| Crystal | Symmetry | Case | Functional | a_iso(¹⁴N) [MHz] | Dipolar hyperfine coupling T of ¹⁴N (A∥ = A_iso + 2T) [MHz] | ¹⁴N nuclear quadrupole coupling constant [MHz] | Nuclear quadrupole coupling asymmetry η | net spin within the atom's Voronoi cell [electrons] | Atomic s spin population ρs (PAW sphere) [electrons] |
|---|---|---|---|---|---|---|---|---|---|
| wurtzite AlN | P63mc | C incorporated on the N sublattice neighboring O incorporated on the N sublattice (C_N–O_N), charge +1, spin 1/2, about C1 symmetry, nucleus: N with 4 Al at 1.86 to 1.94 Å, 3.08 Å from the atom with the most spin | HSE | 6.35 | 2.92 | 0.39 | 0.68 | 0.052 | 0.003 |